DFT results

Calculations on a (111)-oriented surface of pyrite-type PtSb2 (Pa-3) (7.5 Å film) with PBEsol (remark: doubtful: the cell's symmetry or starting geometry may have kept it from a lower structure) yield a surface energy of 1.34 J/m^2.
Calculations on a (111)-cut slab of Cd (about 13 Å thick) with PW91 yield a density of states within about 0.2 eV of the Fermi energy of 0.354 states/eV per atom.
Calculations on a (001)-oriented surface of GeSi3 (P2/m) (6.7 Å film, hydrogen-capped) with PBE0@PBE yield a theoretical direct band gap of 2.408 eV.
Calculations on a (001)-cut slab of MgO (about 8 Å thick) with PBE yield an EA of 1.48 eV.
Calculations on the Vac_Al^× defect (next to 1 As and 3 P) in Al5P4As (Cm) (30-atom cell, from the pure elements) with PET-OMat-S (machine-learned potential) yield a defect formation enthalpy ΔHf of 4.93 eV.
Calculations on a (001)-oriented surface of SiGe (C2/c) (5.6 Å film, hydrogen-capped) with HSE06@PBE yield an EA of 2.88 eV.
Calculations on a two-dimensional (2D) nanosheet of SnPt2Se6 (C2/m) (1 layer) with PBE yield an EA of 4.32 eV.
With rev-vdW-DF2, we obtain for Ba4BiAs (Cmcm) a ΔEf of -0.84 eV per atom.
Calculations on a (10-10)-oriented surface of hexagonal close-packed Ni (12.9 Å film) with PBE yield a surface energy of 1.97 J/m^2. Experimentally, Ni (Fm-3m) has a mean surface energy of 2.28 J/m² (solid-vapor surface).
With Stillinger-Weber (force field), we obtain for a (11-20)-oriented surface of Zn2SSe (P3m1) (9.9 Å film) a surface energy of 1.04 J/m^2.
With PBEsol, we obtain for Mg5Au2Zn5 (Pm) a density of states within about 0.4 eV of the Fermi energy of 0.318 states/eV per atom.
Calculations on the Vac_Sb^× defect (site 2 of 6) in GaAlSb2 (P3m1) (36-atom cell, from the pure elements) with SevenNet-l3i5 (machine-learned potential) yield a defect formation enthalpy ΔHf of 2.32 eV.
Calculations on HfZrO4 (I41/a) with WC (remark: doubtful: it includes the strain energy of another functional's geometry) yield a ΔEf of -3.62 eV per atom.
Calculations on GeTiSn2O8 (R3m) with PBEsol (remark: doubtful: the cell and its end members may not have kept one structure) yield a ΔH_mix relative to GeTi3O8 (R3m) and GeSn3O8 (R3m) of -16.80 meV/atom.
Calculations on ZrGeSi4N8 (C2/m) with HSE06@PBE yield a theoretical largest spacing between adjacent energy levels near the Fermi level of 2.650 eV and a theoretical HOMO-LUMO energy gap ΔEHL of 2.650 eV.
Calculations on the Mn_V defect in ZrTi2VC4 (Pmmm) (1 in 4) with revTPSS (remark: doubtful: it includes the strain energy of another functional's geometry) yield a substitutional energy of 1.69 eV.